Na2Ag3Cl5 [C2/m], (010) surface, 7.9 Å film by PBE+D3 -> electron affinity 2.90 eV
TiSSe [P3m1, trigonal], ultrathin sheet, 2-layer-thick film by DFT-LDA (remark: doubtful) -> work function 5.80 eV
Au3W5 [Im-3m, cubic] by WC -> density of states within about 0.4 eV of the Fermi energy 1.028 states/eV per atom
Al8Se5S3 [P3m1, trigonal], zinc-for-aluminum substitution (site 5 of 8), substitution level 1/24 by r2SCAN+D3(BJ) (remark: doubtful) -> total magnetic moment per cell 0.125 μB, maximum local spin moment 0.014 μB
NiPdCoMn [Pmm2, orthorhombic] by DFT (PBEsol) -> magnetic moment per atom 1.53 μB/atom
Fe3VTi2 [P-3m1, trigonal] by PET-OMat-S (machine-learned potential) -> ΔHf -0.32 eV/atom
Mo2SSeTe2 [P3m1], neutral Cu interstitial, 24-atom cell, from the pure elements by optB88-vdW (remark: doubtful: it includes the strain energy of another functional's geometry) -> E_f 1.90 eV
SrCl2 (010) [Pnnm, orthorhombic], d_slab = 13.3 Å by HSE06@PBE -> E_vac − E_VBM 8.56 eV
Zr2CS MAX phase (11-20), d_slab = 5.1 Å by r2SCAN+rVV10 -> density of states within about 0.2 eV of the Fermi energy 0.404 states/eV per atom
B2 FeCo [Pm-3m, cubic] by DFT (PBEsol) -> magnetic moment per atom 2.22 μB/atom [expt.: saturation moment per atom 2.35 μB (CsCl type (B2), atomically ordered)]
HfSiO4 (010) [Cmmm, orthorhombic], d_slab = 13.1 Å by DFT (PBE) -> E_vac − E_VBM 7.15 eV
PbCdSSe (11-20) [R3m, rhombohedral], d_slab = 6.1 Å by HSE06@PBE -> computed direct gap Eg,dir 2.829 eV